formula & symmetry & system & functional & remark & result \\
\hline
monoclinic C4Br6 & C2/m & - & LDA & - & calculated lowest direct band-gap energy E_dir 2.684 eV \\
tetragonal Rb2Al2PbSn & P4mm & +2.25% shear strain between [110] and [001] & vdW-DF2 & doubtful & density of states within about 0.2 eV of the Fermi energy 0.203 states/eV per atom \\
Ta2PtAl3 & R-3m & - & WC & doubtful: it includes the strain energy of another functional's geometry & formation enthalpy -0.59 eV per atom \\
monoclinic Cs4CdZnSi2 & C2/m & - & MACE-MPA-0 (machine-learned potential) & - & Hill shear modulus 4.41 GPa; Young's modulus E in the Hill approximation 11.99 GPa; Poisson's ratio from the Hill-averaged bulk and shear moduli 0.359; longitudinal sound velocity vl (polycrystalline) 2.230 km/s; isotropic aggregate VS 1.047 km/s; ΘD (elastic) 103.0 K \\
cubic RbLi3Ta4O12 & Im-3 & - & PBEsol & doubtful & directionally averaged hole effective mass (harmonic mean) 2.579 m_0 \\
rhombohedral Sr3Sb2O8 & R-3m & +2% biaxial strain in the (0001) plane & PBEsol & - & calculated VBM–CBM gap 2.45 eV \\
tetragonal MoPd5Te & P4/mmm & - & PBEsol & - & density of states within about 0.4 eV of the Fermi energy 0.893 states/eV per atom \\
monoclinic Zr2Co2Cu & C2/c & - & PET-OMat-S (machine-learned potential) & - & formation enthalpy -0.27 eV per atom \\
tetragonal SrNi2P2 & I4/mmm & -1.2% biaxial strain in the (110) plane & WC & - & density of states within about 0.2 eV of the Fermi energy 0.622 states/eV per atom \\
rhombohedral CaSnC2O6 & R-3 & +3% biaxial strain in the (0001) plane, other dimensions held & Hartree-Fock & - & calculated lowest direct band-gap energy E_dir 11.78 eV \\
CrPt7 & I4/mmm & +1.5% uniaxial strain along [001] & N12 & doubtful & magnetization M 0.33 μB per atom \\
triclinic C9H7As3 & P-1 & at 2 GPa & r2SCAN+D3(BJ) & - & mean atomic volume 11.7 Å^3/atom \\
trigonal W3VS6Se2 & P3m1 & at 2 GPa & r2SCAN+D3(BJ)-ATM & - & density of states within about 0.4 eV of the Fermi energy 0.089 states/eV per atom; DOS spin polarization near EF -50.64 %; maximum spin magnetic moment on a single atom 0.864 Bohr magnetons \\
orthorhombic Hf2FeSi & Cmcm & - & MACE-MPA-0 (machine-learned potential) & - & formation enthalpy -0.56 eV per atom \\
monoclinic Ag4Bi & C2/m & on the lattice of Ag4Sn & r2SCAN & - & mean NN distance 2.849 Å; avg. NN distance at the Bi site (12 neighbors) 2.989 Å \\
Sr3SiO & Pm-3m & on the lattice of Ca3SiO & r2SCAN & - & mean NN distance 2.548 Å; avg. NN distance at the Sr site (2 neighbors) 2.353 Å \\